wurtzite beryllium oxide, Ce-on-Be substitution (Ce_Be) by DD-RSH-CAM => distance from the Ce atom to its nearest neighbour, O (charge -4) 2.13 Å, displacement of the Ce atom from the lattice site (charge -4) 0.26 Å